{"compound": "Au₁₀BiZn₂", "space_group": "Fmmm", "method": "r2SCAN", "average interband dielectric loss factor ε″ over the 800–2500 nm band": 51}
{"compound": "Ba2PdAu3Al4", "space_group": "P-4m2", "method": "r2SCAN", "bandwidth of hyperbolic dispersion [eV]": 0.00, "average interband dielectric loss factor ε″ over the 800–2500 nm band": 43}
{"compound": "Mg₂NaP₂Rb", "space_group": "P4mm", "method": "r²SCAN+rVV10", "formation energy from the elements [eV atom⁻¹]": -0.74}
{"compound": "Zr3Au2Al", "space_group": "Fd-3m", "method": "r2SCAN", "DOS at the Fermi level [per eV per atom]": 0.69}
{"compound": "Ca2CdAs2", "space_group": "Cmc21", "method": "r²SCAN+rVV10", "ΔE(VB1–VB2) [eV]": 0.04}
{"compound": "Fe₃NiRh₄", "space_group": "Pmmm", "method": "r2SCAN", "formation energy from the elements [eV atom⁻¹]": -0.17}
{"compound": "Pd₄Sb₄Sr₃", "space_group": "Immm", "method": "r²SCAN+rVV10", "bandwidth of hyperbolic dispersion [eV]": 0.00, "average interband dielectric loss factor ε″ over the 800–2500 nm band": 19}
{"compound": "titanium(IV) sulfite (Ti(SO₃)₂)", "space_group": "P2₁/c", "method": "r²SCAN+U", "B/G": 1.58, "v_l [km s⁻¹]": 5.37, "transverse wave speed c_T [km s⁻¹]": 3.15, "average sound velocity [km s⁻¹]": 3.49, "θ_D [K]": 439, "glass limit of κ_lat [W/m·K]": 1.2}
{"compound": "AsSc₅Sn₃", "space_group": "P6₃/mcm", "system": "tin-119 Mössbauer spectra", "method": "r2SCAN", "δ_IS (Sn, rel. to CaSnO₃ or SnO₂) [mm/s]": 1.83, "Sn quadrupole splitting [mm/s]": -1.02, "electric field gradient V_zz at Sn [×10²¹ V/m²]": 12.0, "Sn quadrupolar asymmetry parameter η_Q": 0.41}
{"compound": "LaCu2AlS4", "space_group": "I222", "method": "r²SCAN shifted to the HSE06 gap", "n_a(589 nm)": 3.12, "b-axis refractive index at 589 nm": 3.21, "n_c(589 nm)": 3.04}
{"compound": "Au₄CuSnZn₂", "space_group": "R-3m", "method": "r2SCAN", "electric field gradient V_zz at Cu [×10²¹ V/m²]": -0.44, "Cu quadrupolar asymmetry parameter η_Q": 0.00, "Cu quadrupolar coupling constant C_Q (absolute value) [MHz]": 2.33, "highest Cu NQR frequency [MHz]": 1.16, "electric field gradient V_zz at Zn [×10²¹ V/m²]": 4.31, "Zn quadrupolar asymmetry parameter η_Q": 0.00}
{"compound": "MnCr2O4", "space_group": "Fd-3m", "method": "r²SCAN+U", "CBM effective mass [m0]": 1.00}